Calculated properties

We ran rev-vdW-DF2 on a 5-atom Ni cluster on β-Si3N4(10-10) with 4.5 NH2 and 4.5 NH per nm² (lowest form found, unreacted with the surface) (remark: the same calculation in r2SCAN+rVV10 missed its lab check; may include a change of the surface itself; an atom lies within the surface; rests on an intact structure that is metastable against reacting with the surface) and found that its island binding energy per atom with respect to well-separated adatoms (> 0 if bound) is 1.17 eV and its detachment energy of one atom to an isolated adatom is 1.92 eV.
When a cluster of 4 Al atoms on the bare RuAl(110) surface (lowest form found, unreacted with the surface) is calculated with r2SCAN+rVV10 (remark: this method missed its lab check; a larger cell may hold a lower, longer shape; the program warned about an electronic state; the slab's magnetism may be an artefact), the island binding energy per atom with respect to well-separated adatoms (> 0 if bound) is -0.03 eV, the detachment energy of one atom to an isolated adatom is -0.25 eV, the per-atom energy with the bulk metal as zero is -0.77 eV, the cohesive energy per atom of the adsorbed cluster, including its bonding to the surface, vs. free atoms (positive = bound) is 4.50 eV and the splitting energy into 2-atom + 2-atom adsorbed clusters is -0.26 eV.
We ran rev-vdW-DF2 on the Mg cluster of 6 atoms on the hydroxylated α-Al2O3(0001) surface, with 15.3 bridging OH per nm² (lowest form found, unreacted with the surface) (remark: the same calculation in r2SCAN+rVV10 missed its lab check) and found that its island binding energy per atom with respect to well-separated adatoms (> 0 if bound) is 0.20 eV, its detachment energy of one atom to an isolated adatom is -0.13 eV, its per-atom energy with the bulk metal as zero is 0.76 eV, its cohesive energy per atom of the adsorbed cluster, including its bonding to the surface, vs. free atoms (positive = bound) is 0.61 eV, its splitting energy into 4-atom + 2-atom adsorbed clusters is 0.32 eV and its splitting energy into 3-atom + 3-atom adsorbed clusters is 0.18 eV.
When Ti_5 on single-layer MoSe2 (lowest form found, unreacted with the surface) is calculated with PBEsol (remark: the same calculation in r2SCAN+rVV10 missed its lab check; rests on an intact structure that is metastable against reacting with the surface), the island binding energy per atom with respect to well-separated adatoms (> 0 if bound) is 1.47 eV, the detachment energy of one atom to an isolated adatom is 1.77 eV, the per-atom energy with the bulk metal as zero is 1.85 eV, the cohesive energy per atom of the adsorbed cluster, including its bonding to the surface, vs. free atoms (positive = bound) is 3.97 eV and the splitting energy into 3-atom + 2-atom adsorbed clusters is 1.51 eV.
We ran RPBE on 4-atom Nb cluster on the Ag(111) surface (lowest form found, unreacted with the surface) (remark: the same calculation in r2SCAN+rVV10 missed its lab check) and found that its island binding energy per atom with respect to well-separated adatoms (> 0 if bound) is 2.26 eV, its detachment energy of one atom to an isolated adatom is 3.09 eV, its per-atom energy with the bulk metal as zero is 1.97 eV, its cohesive energy per atom of the adsorbed cluster, including its bonding to the surface, vs. free atoms (positive = bound) is 4.41 eV and its splitting energy into 2-atom + 2-atom adsorbed clusters is 2.65 eV.
We ran r2SCAN+rVV10 on Mg_2 on single-layer MoTe2 (lowest form found, unreacted with the surface) (remark: this method missed its lab check) and found that its island binding energy per atom with respect to well-separated adatoms (> 0 if bound) is 0.19 eV, its detachment energy of one atom to an isolated adatom is 0.39 eV, its per-atom energy with the bulk metal as zero is 1.28 eV and its cohesive energy per atom of the adsorbed cluster, including its bonding to the surface, vs. free atoms (positive = bound) is 0.54 eV.
When a cluster of 6 Sb atoms on the bare InP(110) surface (lowest form found, unreacted with the surface) is calculated with PBEsol (remark: the same calculation in r2SCAN+rVV10 missed its lab check), the island binding energy per atom with respect to well-separated adatoms (> 0 if bound) is 0.88 eV, the detachment energy of one atom to an isolated adatom is 1.41 eV, the cohesive energy per atom of the adsorbed cluster, including its bonding to the surface, vs. free atoms (positive = bound) is 3.13 eV, the splitting energy into 4-atom + 2-atom adsorbed clusters is 1.14 eV and the splitting energy into 3-atom + 3-atom adsorbed clusters is 1.89 eV.
We ran rev-vdW-DF2 on Co_6/m-WO3(001) (clean surface) (lowest form found, unreacted with the surface) (remark: the same calculation in r2SCAN+rVV10 missed its lab check; may include a change of the surface itself; an atom lies within the surface; includes the cost of raising sunken adatoms to the surface) and found that its island binding energy per atom with respect to well-separated adatoms (> 0 if bound) is 0.05 eV and its detachment energy of one atom to an isolated adatom is -0.30 eV.
When a cluster of 4 Sb atoms on the clean W termination of WC(0001) (lowest form found, unreacted with the surface) is calculated with PBEsol (remark: the same calculation in r2SCAN+rVV10 missed its lab check; a larger cell may hold a lower, longer shape), the island binding energy per atom with respect to well-separated adatoms (> 0 if bound) is 0.10 eV, the detachment energy of one atom to an isolated adatom is 0.11 eV, the cohesive energy per atom of the adsorbed cluster, including its bonding to the surface, vs. free atoms (positive = bound) is 4.91 eV and the splitting energy into 2-atom + 2-atom adsorbed clusters is 0.28 eV.
We ran RPBE on a cluster of 6 magnesium atoms on the bare (001) face of C54 TiSi2 (lowest form found, unreacted with the surface) (remark: the same calculation in r2SCAN+rVV10 missed its lab check; a larger cell may hold a lower, longer shape; rests on an intact structure that is metastable against reacting with the surface; the thin slab distorts; the surface is metastable, as it has a lower form) and found that its island binding energy per atom with respect to well-separated adatoms (> 0 if bound) is 0.48 eV, its detachment energy of one atom to an isolated adatom is 0.56 eV, its per-atom energy with the bulk metal as zero is 0.15 eV, its cohesive energy per atom of the adsorbed cluster, including its bonding to the surface, vs. free atoms (positive = bound) is 1.18 eV, its splitting energy into 4-atom + 2-atom adsorbed clusters is 0.68 eV and its splitting energy into 3-atom + 3-atom adsorbed clusters is 0.48 eV.
We ran r2SCAN+rVV10 on a 2-atom Sb cluster on H-terminated Ru(0001), H in fcc sites at full monolayer coverage (lowest form found, unreacted with the surface) (remark: this method missed its lab check; includes the adatoms' reaction with the surface's H) and found that its island binding energy per atom with respect to well-separated adatoms (> 0 if bound) is -0.03 eV and its detachment energy of one atom to an isolated adatom is -0.06 eV.
We ran RPBE on a cluster of 4 Rh atoms on the bare IrO2(110) surface (lowest form found, unreacted with the surface) (remark: the same calculation in r2SCAN+rVV10 missed its lab check; may include a change of the surface itself; the thin slab distorts) and found that its island binding energy per atom with respect to well-separated adatoms (> 0 if bound) is 0.71 eV, its detachment energy of one atom to an isolated adatom is 1.47 eV, its per-atom energy with the bulk metal as zero is 1.11 eV, its cohesive energy per atom of the adsorbed cluster, including its bonding to the surface, vs. free atoms (positive = bound) is 3.87 eV and its splitting energy into 2-atom + 2-atom adsorbed clusters is 0.65 eV.
We ran RPBE on Mg_2/W2N(001), tetragonal β-Mo2N prototype, unterminated (lowest form found, unreacted with the surface) (remark: the same calculation in r2SCAN+rVV10 missed its lab check; the surface is metastable, as it has a lower form) and found that its island binding energy per atom with respect to well-separated adatoms (> 0 if bound) is 0.12 eV, its detachment energy of one atom to an isolated adatom is 0.25 eV, its per-atom energy with the bulk metal as zero is -0.22 eV and its cohesive energy per atom of the adsorbed cluster, including its bonding to the surface, vs. free atoms (positive = bound) is 1.56 eV.
When 5-atom Nb cluster on the Mo(110) surface (lowest form found, unreacted with the surface) is calculated with r2SCAN+rVV10 (remark: this method missed its lab check), the island binding energy per atom with respect to well-separated adatoms (> 0 if bound) is 0.52 eV, the detachment energy of one atom to an isolated adatom is 0.43 eV, the per-atom energy with the bulk metal as zero is 0.24 eV, the cohesive energy per atom of the adsorbed cluster, including its bonding to the surface, vs. free atoms (positive = bound) is 6.52 eV and the splitting energy into 3-atom + 2-atom adsorbed clusters is 0.81 eV.
We ran r2SCAN+rVV10 on a 3-atom Mg cluster on bare monoclinic HfO2(-111) (lowest form found, unreacted with the surface) (remark: this method missed its lab check; rests on an intact structure that is metastable against reacting with the surface) and found that its island binding energy per atom with respect to well-separated adatoms (> 0 if bound) is 0.27 eV and its detachment energy of one atom to an isolated adatom is 0.66 eV.
When a cluster of 5 Pt atoms on the bare RuO2(110) surface (lowest form found, unreacted with the surface) is calculated with PBEsol (remark: the same calculation in r2SCAN+rVV10 missed its lab check; the slab's magnetism may be an artefact), the island binding energy per atom with respect to well-separated adatoms (> 0 if bound) is 1.48 eV, the detachment energy of one atom to an isolated adatom is 2.30 eV, the per-atom energy with the bulk metal as zero is 1.26 eV and the splitting energy into 3-atom + 2-atom adsorbed clusters is 2.71 eV.
We ran PBEsol on 5-atom Mn cluster on the Rh(111) surface (lowest form found, unreacted with the surface) (remark: the same calculation in r2SCAN+rVV10 missed its lab check) and found that its island binding energy per atom with respect to well-separated adatoms (> 0 if bound) is 0.25 eV, its detachment energy of one atom to an isolated adatom is 0.42 eV, its cohesive energy per atom of the adsorbed cluster, including its bonding to the surface, vs. free atoms (positive = bound) is 4.23 eV and its splitting energy into 3-atom + 2-atom adsorbed clusters is 0.58 eV.
We ran HSE06+D3(BJ)//r2SCAN+rVV10 on a 2-atom molybdenum cluster adsorbed on the (2×1)-reconstructed Si(100) surface passivated by one OH and one H per dimer, with all OH aligned on one side of the row (lowest form found, including any reaction with the surface) (remark: the same calculation in r2SCAN+rVV10 missed its lab check; may include a change of the surface itself; an atom lies within the surface; the lowest form lies wholly beneath the top layer; it reacts with the surface, and a lower structure may well be missing) and found that its island binding energy per atom with respect to well-separated adatoms (> 0 if bound) is 0.12 eV and its cohesive energy per atom of the adsorbed cluster, including its bonding to the surface, vs. free atoms (positive = bound) is 3.76 eV.
When the Zn_2 cluster on a 1T-PtSe2 monolayer (lowest form found, unreacted with the surface) is calculated with r2SCAN+rVV10 (remark: this method missed its lab check), the island binding energy per atom with respect to well-separated adatoms (> 0 if bound) is 0.14 eV, the detachment energy of one atom to an isolated adatom is 0.27 eV, the per-atom energy with the bulk metal as zero is 1.21 eV and the cohesive energy per atom of the adsorbed cluster, including its bonding to the surface, vs. free atoms (positive = bound) is 0.47 eV.
When a cluster of 6 Mg atoms on the bare GaAs(110) surface (lowest form found, unreacted with the surface) is calculated with PBEsol (remark: the same calculation in r2SCAN+rVV10 missed its lab check; the flat form isn't level), the island binding energy per atom with respect to well-separated adatoms (> 0 if bound) is 0.06 eV, the detachment energy of one atom to an isolated adatom is 0.01 eV, the per-atom energy with the bulk metal as zero is 0.13 eV, the cohesive energy per atom of the adsorbed cluster, including its bonding to the surface, vs. free atoms (positive = bound) is 1.59 eV and the splitting energy into 3-atom + 3-atom adsorbed clusters is 0.29 eV.
When the Ti_3 cluster on W(110) with a 1/2 ML (2×1) O overlayer in threefold hollows (lowest form found, including any reaction with the surface) is calculated with PBEsol (remark: the same calculation in r2SCAN+rVV10 missed its lab check; may include a change of the surface itself; it reacts with the surface, and a lower structure may well be missing), the island binding energy per atom with respect to well-separated adatoms (> 0 if bound) is 0.89 eV, the per-atom energy with the bulk metal as zero is -0.98 eV and the cohesive energy per atom of the adsorbed cluster, including its bonding to the surface, vs. free atoms (positive = bound) is 6.80 eV.
When a 6-atom Sn cluster on a free monolayer of MoS2, with one top S in 16 missing (lowest form found, unreacted with the surface) is calculated with r2SCAN+rVV10 (remark: this method missed its lab check; each separated part has a vacancy of its own), the island binding energy per atom with respect to well-separated adatoms (> 0 if bound) is -0.43 eV, the detachment energy of one atom to an isolated adatom is -0.82 eV, the splitting energy into 4-atom + 2-atom adsorbed clusters is 0.09 eV and the splitting energy into 3-atom + 3-atom adsorbed clusters is 0.57 eV.
We ran RPBE on a cluster of 5 In atoms on the bare TiC(100) surface (lowest form found, unreacted with the surface) (remark: the same calculation in r2SCAN+rVV10 missed its lab check; a larger cell may hold a lower, longer shape) and found that its island binding energy per atom with respect to well-separated adatoms (> 0 if bound) is 0.28 eV, its detachment energy of one atom to an isolated adatom is 0.51 eV, its cohesive energy per atom of the adsorbed cluster, including its bonding to the surface, vs. free atoms (positive = bound) is 1.91 eV and its splitting energy into 3-atom + 2-atom adsorbed clusters is 1.00 eV.
We ran PBEsol on the Au_5 cluster on a 1T-SnS2 monolayer (lowest form found, unreacted with the surface) (remark: the same calculation in r2SCAN+rVV10 missed its lab check; rests on an intact structure that is metastable against reacting with the surface) and found that its island binding energy per atom with respect to well-separated adatoms (> 0 if bound) is 0.72 eV and its detachment energy of one atom to an isolated adatom is 1.38 eV.